Computed values

- CdTa2O6 in #12: PBEsol formation energy -2.53 eV per atom
- CaIrNi in #74: BLYP formation energy -0.56 eV per atom
- Ba2Ag2O2Se in #71: r²SCAN+D3(BJ) (remark: doubtful: it includes the strain energy of another functional's geometry) formation energy -1.56 eV per atom
- PtWTe4 in R-3m: OFR2 (remark: doubtful: it includes the strain energy of another functional's geometry) formation energy -0.09 eV per atom
- GaTaO4 in #65: HSE06 formation energy -2.51 eV per atom
- C10H8FNO2S in #2: rVV10 formation energy -0.22 eV per atom
- LiVPt2 in #123: LDA formation energy -0.57 eV per atom
- FeCo3Ni2 in Amm2: HSE06 (remark: doubtful: it includes the strain energy of another functional's geometry) formation energy -0.02 eV per atom